missing O atom with 2 Cl atoms added, near the boundary of amorphous SiO2 on amorphous InGaZnO4 (1.3 Å into the amorphous InGaZnO4 from interface 1) was studied in HSE (remark: one site in one model; shallow levels aren't counted; includes a wider rearrangement of the stack; its depth differs with its charge), where its preferred charge state for a Fermi level at the valence band top of amorphous InGaZnO4 equals 2 e and its equilibrium charge state at EF = EC in a-InGaZnO4 equals 0.00 e. Within HISS, C_O + F near the interface of amorphous Al2O3 on amorphous InGaZnO4 (2.8 Å into the amorphous InGaZnO4 from interface 1) (remark: one site in one model; shallow levels aren't counted; includes a wider rearrangement of the stack) is found to have a preferred charge state for a Fermi level at the valence band top of amorphous InGaZnO4 of 5 e.